First-principles data

We ran GGA-PBEsol on the HfSi (11-20) surface (space group P6_3/mmc) (3.7-Å-thick slab) (remark: doubtful) and found that its electronic DOS in a window of about ±0.2 eV centered on the Fermi energy is 0.466 states/eV per atom.
When a slab cut parallel to the (001) plane of NiSi (~14 Å thick, outermost Ni replaced by Co) is calculated with GGA-PBEsol, the electronic DOS in a window of about ±0.2 eV centered on the Fermi energy is 0.304 states/eV per atom.
When the (11-20) surface of ZrWC2 (space group P-6m2) (9.3 Å film) is calculated with r2SCAN+SOC, the electronic DOS in a window of about ±0.2 eV centered on the Fermi energy is 0.454 states/eV per atom.
We ran GGA-PBEsol on the (100) surface of HfTiGe2Si2 (space group C2) (4.3 Å film) and found that its electronic DOS in a window of about ±0.2 eV centered on the Fermi energy is 0.663 states/eV per atom.
We ran GGA-PBE on Fe2CoNi (space group I4/mmm) and found that its electronic DOS in a window of about ±0.2 eV centered on the Fermi energy is 1.003 states/eV per atom, its mean Fermi speed is 2.930 10⁵ m/s, its spin polarisation in the vicinity of the Fermi level is -68.40 % and its highest spin moment of any atom is 2.693 μ_B.
We ran GGA-PBEsol on the MnGaGe (100) surface (space group P4/nmm) (9.9-Å-thick slab) and found that its electronic DOS in a window of about ±0.2 eV centered on the Fermi energy is 0.486 states/eV per atom, its spin polarisation in the vicinity of the Fermi level is -16.05 % and its highest spin moment of any atom is 2.808 μ_B.
When the BeTa2 (101) surface (space group I4/mcm) (9.4-Å-thick slab) is calculated with revPBE, the electronic DOS in a window of about ±0.2 eV centered on the Fermi energy is 0.767 states/eV per atom.
When LaTiAl4 (space group P6/mmm) is calculated with GGA-PBE, the electronic DOS in a window of about ±0.2 eV centered on the Fermi energy is 0.582 states/eV per atom.
When the CoNiGeSi (010) surface (space group P2_1/m) (4.9-Å-thick slab) is calculated with GGA-PBEsol, the electronic DOS in a window of about ±0.2 eV centered on the Fermi energy is 0.641 states/eV per atom.
We ran LDA on a 2D slab of HfZrTiSe6 (space group Cm) (layer count 2) (remark: doubtful) and found that its electronic DOS in a window of about ±0.2 eV centered on the Fermi energy is 0.141 states/eV per atom.
We ran PBEsol+D3(BJ) on Ga2NAs (space group Pmn2_1) and found that its electronic DOS in a window of about ±0.2 eV centered on the Fermi energy is 0.034 states/eV per atom.
We ran optB88-vdW on a 2D slab of TaMoS4 (space group Cm) (layer count 2) and found that its electronic DOS in a window of about ±0.2 eV centered on the Fermi energy is 0.436 states/eV per atom.
When Bi2Te3-type In2Te3 is calculated with PBE+D3(BJ), the electronic DOS in a window of about ±0.2 eV centered on the Fermi energy is 0.271 states/eV per atom.
When a slab cut parallel to the (001) plane of Ru2Al3 (~7 Å thick) is calculated with r²SCAN (remark: doubtful), the electronic DOS in a window of about ±0.2 eV centered on the Fermi energy is 0.189 states/eV per atom.
When the LaPtGe (110) surface (space group I4_1md) (7.5-Å-thick slab) is calculated with GGA-PBE, the electronic DOS in a window of about ±0.2 eV centered on the Fermi energy is 0.721 states/eV per atom.
When a slab cut parallel to the (001) plane of TiSi2 (~8 Å thick, outermost Ti replaced by V) is calculated with LDA, the electronic DOS in a window of about ±0.2 eV centered on the Fermi energy is 0.700 states/eV per atom.
We ran GGA-PBEsol on a slab cut parallel to the (11-20) plane of LiPd (~10 Å thick, outermost Li replaced by Zn) (remark: doubtful) and found that its electronic DOS in a window of about ±0.2 eV centered on the Fermi energy is 0.376 states/eV per atom.
We ran r²SCAN on the CuO (101) surface (space group P4_2/mmc) (7.6-Å-thick slab) and found that its electronic DOS in a window of about ±0.2 eV centered on the Fermi energy is 0.679 states/eV per atom.
When the Ca2ZnSn (010) surface (space group Amm2) (6.5-Å-thick slab) is calculated with GGA-PBE, the electronic DOS in a window of about ±0.2 eV centered on the Fermi energy is 0.500 states/eV per atom.
We ran r2SCAN+rVV10+SOC on the Hf2CSi (100) surface (space group Pmn2_1) (4.8-Å-thick slab) and found that its electronic DOS in a window of about ±0.2 eV centered on the Fermi energy is 0.716 states/eV per atom.
We ran GGA-PBE on the (11-20) surface of PtCu (space group P-6m2) (6.8 Å film) and found that its electronic DOS in a window of about ±0.2 eV centered on the Fermi energy is 0.777 states/eV per atom.
We ran WC on a slab cut parallel to the (0001) plane of Ag2In3 (~12 Å thick, outermost In replaced by Al) (remark: doubtful) and found that its electronic DOS in a window of about ±0.2 eV centered on the Fermi energy is 0.432 states/eV per atom.
We ran r²SCAN on the B2 CoAl (110) surface (9.9-Å-thick slab) and found that its electronic DOS in a window of about ±0.2 eV centered on the Fermi energy is 0.509 states/eV per atom.
We ran LDA on a (100) film of TaW (about 10 Å thick, with Ti for the outermost Ta) and found that its electronic DOS in a window of about ±0.2 eV centered on the Fermi energy is 1.230 states/eV per atom.
We ran GGA-PBE on a slab cut parallel to the (111) plane of Mo (~10 Å thick) and found that its electronic DOS in a window of about ±0.2 eV centered on the Fermi energy is 0.740 states/eV per atom.
When rock-salt TiN is calculated with RPBE, the electronic DOS in a window of about ±0.2 eV centered on the Fermi energy is 0.408 states/eV per atom and the mean Fermi speed is 7.236 10⁵ m/s.
We ran GGA-PBEsol on a slab cut parallel to the (001) plane of MoPt2 (~12 Å thick, outermost Pt replaced by Pd) and found that its electronic DOS in a window of about ±0.2 eV centered on the Fermi energy is 0.920 states/eV per atom.
We ran GGA-PBE on HfTi4N5 (space group Immm) and found that its electronic DOS in a window of about ±0.2 eV centered on the Fermi energy is 0.399 states/eV per atom.
When CuAl3 (space group R-3m) is calculated with LDA, the electronic DOS in a window of about ±0.2 eV centered on the Fermi energy is 0.358 states/eV per atom.
We ran GGA-PBEsol on the FeRh2Ni (11-20) surface (space group P-6m2) (6.5-Å-thick slab) (remark: doubtful) and found that its electronic DOS in a window of about ±0.2 eV centered on the Fermi energy is 2.004 states/eV per atom.
When a (100) slab of cementite (Fe3C) (space group Pnma) (7.5-Å-thick slab) is calculated with GGA-PBE, the electronic DOS in a window of about ±0.2 eV centered on the Fermi energy is 0.909 states/eV per atom, the spin polarisation in the vicinity of the Fermi level is -37.47 % and the highest spin moment of any atom is 2.569 μ_B.
When the HfNi2Si2 (100) surface (space group I4/mmm) (9.3-Å-thick slab) is calculated with GGA-PBE, the electronic DOS in a window of about ±0.2 eV centered on the Fermi energy is 0.700 states/eV per atom.